Computed values

According to ωB97X-D3(BJ), the transition state of the gas-phase insertion SiH(N(CH3)2)3 + GeH2 → CH3N(CH3)Si(GeH3)(N(CH3)2)N(CH3)CH3 (singlet pathway) has a magnitude of ν_imag of 218 1/cm and a net charge of the first reactant fragment from Hirshfeld population analysis of 0.09 e.
At the ωB97X-D3(BJ) level, the transition state of the gas-phase oxidative addition Mo(EtCp)2 + HCl → MoH(EtCp)2Cl (S = 1 pathway) shows a magnitude of ν_imag of 607 1/cm, a net charge of the first reactant fragment from Hirshfeld population analysis of 0.40 e and a fragment spin population of reactant 1 of 1.85.
At the ωB97X-D3(BJ) level, the transition state of the gas-phase ligand exchange NiCl2 + Al(C2H5)3 → Ni(C2H5)Cl + Al(C2H5)2Cl (singlet path, step 2 of 2) shows a magnitude of ν_imag of 40 1/cm, a r(Ni–Al) for the extra bond linking the two reactants of 2.43 Å, a Ni-Al Mayer bond order (extra bond between the reactants) of 0.30 and a net charge of the first reactant fragment from Hirshfeld population analysis of -0.21 e.
According to ωB97X-D3(BJ), the first-order saddle point on the gas-phase ligand-exchange pathway from Al(CH3)2Cl + TiCl4 to Al(CH3)Cl2 + Ti(CH3)Cl3 (singlet pathway) has a magnitude of ν_imag of 44 1/cm and a net charge of the first reactant fragment from Hirshfeld population analysis of 0.12 e.
According to ωB97X-D3(BJ), the first-order saddle point on the gas-phase ligand-exchange pathway from Ti(CH3)Cl3 + Zn(C2H5)2 to Ti(C2H5)Cl3 + Zn(C2H5)(CH3) (singlet pathway) has a magnitude of ν_imag of 36 1/cm, a r(Ti–Zn) for the extra bond linking the two reactants of 2.76 Å, a Ti-Zn Mayer bond order (extra bond between the reactants) of 0.16, a r(Cl–Zn) for the extra bond linking the two reactants of 2.56 Å, a Cl-Zn Mayer bond order (extra bond between the reactants) of 0.25 and a net charge of the first reactant fragment from Hirshfeld population analysis of -0.17 e.
At the ωB97X-D3(BJ) level, the transition state for formation of Nb(SiHCl2)Br4 and HBr from NbBr5 and SiH2Cl2 by homogeneous vapor-phase silylation (singlet pathway) shows a magnitude of ν_imag of 114 1/cm and a net charge of the first reactant fragment from Hirshfeld population analysis of 0.07 e.
According to ωB97X-V, the transition state of the gas-phase reaction MoO2Br2 + Si(NH2)4 → MoO2(NH2)Br + SiBr(NH2)3 (singlet path; second reactant: a molecular model of an amino group; surface modeled: silicon nitride) (remark: another of the model's groups binds in the highest saddle, which may lie too low) has a magnitude of ν_imag of 57 1/cm, a r(Mo–N) for the extra bond linking the two reactants of 2.33 Å, a Mo-N Mayer bond order (extra bond between the reactants) of 0.42 and a net charge of the first reactant fragment from Hirshfeld population analysis of -0.19 e.
At the ωB97X-D3(BJ) level, the transition state of the gas-phase ligand exchange Pt(MeCp)(CH3)3 + SiH(CH3)3 → PtH(MeCp)(CH3)2 + Si(CH3)4 (singlet pathway) shows a magnitude of ν_imag of 173 1/cm, a r(Pt–C) for the extra bond linking the two reactants of 2.56 Å, a Pt-C Mayer bond order (extra bond between the reactants) of 0.13, a r(Pt–Si) for the extra bond linking the two reactants of 2.38 Å, a Pt-Si Mayer bond order (extra bond between the reactants) of 0.49 and a net charge of the first reactant fragment from Hirshfeld population analysis of -0.08 e.
According to ωB97X-D3(BJ), the transition state of the gas-phase ligand exchange Ru(acac)2(CO)2 + SiH(CH3)3 → RuH(acac)(CO)2 + Si(CH3)3(OC(CH3)(CHC(CH3)(O))) (singlet path; acac: acetylacetonate) has a magnitude of ν_imag of 87 1/cm, a r(Ru–Si) for the extra bond linking the two reactants of 3.07 Å, a Ru-Si Mayer bond order (extra bond between the reactants) of 0.21 and a net charge of the first reactant fragment from Hirshfeld population analysis of 0.06 e.
At the ωB97X-D3(BJ) level, the transition state of the gas-phase ligand exchange Ni(CH2CHCH2)Cp + SiH2I2 → NiCpI + SiH2ICH2CHCH2 (triplet path) shows a magnitude of ν_imag of 222 1/cm, a net charge of the first reactant fragment from Hirshfeld population analysis of 0.05 e and a fragment spin population of reactant 1 of 1.88.
At the ωB97X-D3(BJ) level, the transition state of the gas-phase protolysis Co(EtCp)2 + HCOOH → Co(EtCp)(HCOO) + EtCpH (doublet path; EtCpH: 1-ethylcyclopentadiene) shows a magnitude of ν_imag of 1511 1/cm, a net charge of the first reactant fragment from Hirshfeld population analysis of 0.05 e and a fragment spin population of reactant 1 of 0.98.
According to ωB97X-D3(BJ), the transition state of the gas-phase ligand exchange Pt(acac)2 + BCl3 → Pt(acac)Cl + BCl2OC(CH3)(CHC(CH3)(O)) (singlet path, step 1 of 2; acac: acetylacetonate) has a magnitude of ν_imag of 154 1/cm and a net charge of the first reactant fragment from Hirshfeld population analysis of 0.39 e.
At the B3LYP-D4/C-PCM level, the first transition state in the aqueous cleavage of the Sn-O bond of Sn(OH)3-OZn(OH)(H2O)2 (a cluster model of an oxide of In, Ga, Zn or Sn, such as IGZO or ITO) by HF2⁻ (3 further explicit waters, etchant at 1 mol/L, a path on which the metal first binds the new group; at this point: Sn-F forms) shows a magnitude of the imaginary frequency ν‡ of 84 1/cm.
According to B3LYP-D4/C-PCM, the second transition state in the aqueous cleavage of the Zr-O bond of Zr(OH)2F-OZr(OH)3 (a cluster model of ZrO2) by H2O2 (keeping its O-O bond) (3 further explicit waters, etchant at 1 mol/L, a path on which the metal first binds the new group; at this point: H transfer) has a magnitude of the imaginary frequency ν‡ of 598 1/cm.
At the ωB97X-D3(BJ) level, the transition state of the gas-phase oxidative addition Mo(EtCp)2 + CH4 → MoH(EtCp)2(CH3) (S = 1 pathway) shows a magnitude of ν_imag of 883 1/cm, a net charge of the first reactant fragment from Hirshfeld population analysis of 0.08 e and a fragment spin population of reactant 1 of 1.90.
According to ωB97X-D3(BJ), the transition state of the gas-phase reaction MoH2Cp2 + Si(OH)3(Si(OH)3) → MoH(Si(OH)3)Cp2 + SiH(OH)3 (singlet path; second reactant: a molecular model of an oxygen vacancy, which is an Si-Si bond; surface modeled: silica) has a magnitude of ν_imag of 110 1/cm, a r(Mo–Si) for the extra bond linking the two reactants of 2.58 Å, a Mo-Si Mayer bond order (extra bond between the reactants) of 0.70 and a net charge of the first reactant fragment from Hirshfeld population analysis of 0.29 e.
According to ωB97X-D3(BJ), the transition state of the gas-phase ligand exchange Ir(CH2CHCHCH2)Cp + AlCl3 → Ir(CH2CHCHCH2)Cl + AlCpCl2 (step 1 of 2 on the singlet surface) has a magnitude of ν_imag of 99 1/cm and a net charge of the first reactant fragment from Hirshfeld population analysis of 0.33 e.
At the ωB97X-D3(BJ) level, the saddle point of the gas-phase Co(CH2CHCH2)(CO)3 + HN(CH3)2 → Co(N(CH3)2)(CO)3 + CH3CHCH2 protolysis step (S = 1 pathway) shows a magnitude of ν_imag of 1538 1/cm, a net charge of the first reactant fragment from Hirshfeld population analysis of 0.02 e and a fragment spin population of reactant 1 of 1.90.
According to ωB97X-D3(BJ), the transition state of the gas-phase silylation Cu(iPr-amd) + SiHCl3 → Cu(SiCl3) + HiPr-amd (singlet path; HiPr-amd: N,N'-diisopropylacetamidine, iPr-amd: N,N'-diisopropylacetamidinate) has a magnitude of ν_imag of 787 1/cm, a r(Cu–Cl) for the extra bond linking the two reactants of 2.22 Å, a Cu-Cl Mayer bond order (extra bond between the reactants) of 0.55 and a net charge of the first reactant fragment from Hirshfeld population analysis of 0.11 e.
According to ωB97X-D3(BJ), the transition state of the gas-phase oxidative addition WCp2 + GeH4 → WH(GeH3)Cp2 (S = 1 pathway) has a magnitude of ν_imag of 129 1/cm, a net charge of the first reactant fragment from Hirshfeld population analysis of 0.17 e and a fragment spin population of reactant 1 of 1.81.
At the ωB97X-D3(BJ) level, the saddle point for gas-phase formation of VO(SiClF2)Cl2 from VOCl3 and SiF2 by insertion (singlet pathway) shows a magnitude of ν_imag of 111 1/cm and a net charge of the first reactant fragment from Hirshfeld population analysis of 0.03 e.
According to ωB97X-D3(BJ), the transition state of the gas-phase silylation MoCp2Cl2 + SiH4 → Mo(SiH3)CpCl2 + CpH (S = 1 pathway) has a magnitude of ν_imag of 787 1/cm, a r(Mo–H) for the extra bond linking the two reactants of 1.75 Å, a Mo-H Mayer bond order (extra bond between the reactants) of 0.35, a r(Cl–Si) for the extra bond linking the two reactants of 2.84 Å, a Cl-Si Mayer bond order (extra bond between the reactants) of 0.14 and a net charge of the first reactant fragment from Hirshfeld population analysis of 0.05 e.
According to ωB97X-D3(BJ), the activated complex in the gas-phase protolytic reaction between SiH2Cl2 and CH3SH that yields SiH2ClSCH3 and HCl (singlet pathway) has a magnitude of ν_imag of 469 1/cm and a net charge of the first reactant fragment from Hirshfeld population analysis of -0.33 e.
According to ωB97X-D3(BJ), the transition state of the gas-phase abstraction Al(CH3CH(CH3)O)(CH3)2 + H → Al(CH3CH(CH3)O)(CH2)(CH3) + H2 (along the doublet reaction coordinate) has a magnitude of ν_imag of 1443 1/cm, a net charge of the first reactant fragment from Hirshfeld population analysis of 0.02 e and a fragment spin population of reactant 1 of 0.57.